First-principles data

hexagonal zinc oxide (ZnO) (P6_3mc, no. 186); PBE+D4; calculated minimum direct band gap: 0.656 eV [measured: ZnO (wurtzite, P63mc): band gap 3.37 eV]
monoclinic Sn3CdHgSe5 (Cm, no. 8); PET-MAD-S 1.6 (machine-learned potential); E_form: -0.41 eV/atom
cubic CoTi2 (Fm-3m, no. 225); MACE-MPA-0 (machine-learned potential); C11: 212.7 GPa; C12: 87.89 GPa; C44: 0.01 GPa
trigonal SrMg2Bi2 (P-3m1, no. 164), on the lattice of CaMg2Bi2; r2SCAN+D3(BJ); calculated minimum direct band gap: 1.327 eV
Ta3MnS6 (P63/mcm); LDA; DOS within ~0.4 eV of EF: 0.424 states/eV per atom
orthorhombic CoCu2Al3 (Fmm2, no. 42); PBEsol; volume: 13.4 Å^3/atom
H4MnO2Br2 (C2/m), +1% uniaxial strain along [010]; r2SCAN+rVV10 (remark: not the ground state; doubtful); direction-averaged hole mass mh (harmonic mean): 1.584 m0
monoclinic SnPbSi2P2As2 (Cm, no. 8), on the lattice of SnPbGe2P2As2; PBE; DOS within ~0.4 eV of EF: 0.308 states/eV per atom
inverse spinel MgGa2O4 (Imma); PBEsol; volume: 10.2 Å^3/atom
Pb3Ti2O7 (I4/mmm); HSE03; calculated energy gap: 2.44 eV
HfZr2RuN2 (Amm2); PBE; DOS within ~0.2 eV of EF: 0.667 states/eV per atom
PdTa2S5Se, sheet, +1% uniaxial strain along a shortest lattice vector; PBEsol; a: 3.281 Å; b: 18.11 Å; mean nearest-neighbor separation: 2.405 Å; height difference Δz between the highest and lowest atoms: 3.589 Å; d_min(Pd–first shell): 2.319 Å; maximum first-shell Pd–neighbour separation r_max: 2.440 Å